Computed values

DFT-PBEsol predicts that N2 Sc1 Ti1 (R-3m, rhombohedral) has a formation energy of -2.0 eV per atom.

DFT (LDA) predicts that Ge1 Te1 Zr1 (P4/nmm, tetragonal) has a formation energy of -0.9 eV per atom.

r²SCAN+rVV10 predicts that Ag8Sn3WTe4S8 (Cm) has a formation energy of -0.2 eV per atom.

DFT-r2SCAN predicts that Fe5 Ni3 (P4/mmm, tetragonal) has a formation energy of -0.1 eV per atom.

r²SCAN+rVV10 gives In1 S3 Sc1 (Cmc21, orthorhombic) a formation energy of -1.4 eV per atom.

DFT-r2SCAN predicts that B4 Ni1 Tb1 (I4/mmm, tetragonal) has a formation energy of -0.6 eV per atom.

In experiments on ZnTe (F-43m), the formation enthalpy is -28.1 kcal/mol (298 K). DFT-HSE06 gives wurtzite ZnTe (P63mc) a formation energy of -0.6 eV per atom.

DFT-r2SCAN gives Al2 Ba1 Se4 (Cccm, orthorhombic) a formation energy of -1.5 eV per atom.

DFT-r2SCAN gives Er1 Ni4 P2 (P42/mnm, tetragonal) a formation energy of -0.9 eV per atom.

r²SCAN+rVV10 predicts that Cs2 O12 Te3 Zr1 (R-3m, rhombohedral) has a formation energy of -1.9 eV per atom.

DFT-HSE06 gives B1 Cl2 K1 O3 Zn2 (R32, rhombohedral) a formation energy of -2.0 eV per atom.

DFT-r2SCAN gives Fe13 Tc3 (Amm2, orthorhombic) a formation energy of 0.1 eV per atom.

DFT-r2SCAN gives C2 Co1 Tm1 (Amm2, orthorhombic) a formation energy of -0.4 eV per atom.

r²SCAN+rVV10 gives As1 Bi2 S2 (C2/m, monoclinic) a formation energy of -0.3 eV per atom.

DFT-r2SCAN predicts that Cd3 In2 Se6 (R3, rhombohedral) has a formation energy of -0.7 eV per atom.

DFT-r2SCAN predicts that As2 K2 Mg1 Mo1 O10 (P1, triclinic) has a formation energy of -2.0 eV per atom.